First-principles data

wurtzite gallium nitride, (In_{Ga} + Li_{Ga}) complex, charge -2, Cs symmetry, local vibrational mode: the 9th highest of 9, in a phonon gap
functional: r2SCAN meta-GGA
remark: its lab check passed, but had no case like this
isotope shift of the harmonic wavenumber (⁶Li in place of ⁷Li at the defect's Li): 7.6 cm-1
isotope shift of the harmonic wavenumber (¹⁵N in place of ¹⁴N at an N 2.02 Å from the defect's Li): -4.0 cm-1

2H-tungsten disulfide (P6_3/mmc, #194), (Mo_{W} + H_{i}) complex, 2H polytype, at the measured lattice, charge 0, Cs symmetry, local vibrational mode: the highest of 4, mainly a stretch of S-H
functional: r2SCAN meta-GGA
remark: rough, as the stretch pulls hard on its neighbours
isotope shift of the harmonic wavenumber (D in place of the defect's H): -575.8 cm-1
harmonic H/D wavenumber ratio (D in place of the defect's H): 1.397
isotope shift of the harmonic wavenumber (³⁴S in place of ³²S at an S 1.40 Å from the defect's H): -1.4 cm-1

A-lanthanum oxide, (Ge_{La} + Si_{La}) complex, charge 0, C1 but nearly Cs symmetry, local vibrational mode: the 3rd highest of 4 found about its light atoms, mainly a stretch of O-Si
functional: r2SCAN meta-GGA
remark: its lab check passed, but had no case like this
isotope shift of the harmonic wavenumber (³⁰Si in place of ²⁸Si at the defect's Si): -6.2 cm-1
isotope shift of the harmonic wavenumber (¹⁸O in place of ¹⁶O at an O 1.66 Å from the defect's Si): -27.9 cm-1

carbon (C) (Fd-3m, #227), (C_{i} + C_{i}) complex, charge -1, C1 symmetry, local vibrational mode: the 9th highest of 9 found about its light atoms, mostly of atoms other than the defect's C and C
functional: r2SCAN meta-GGA
isotope shift of the harmonic wavenumber (¹³C in place of ¹²C at both of the defect's C): -2.1 cm-1